Simulation summary

1. ordered NiZr0.5Ti0.5 (P-1, no. 2), 4 + 4 superlattice: GGA-PBEsol mean interatomic distance between zirconium and its 7 nearest neighbouring atoms 2.652 angstrom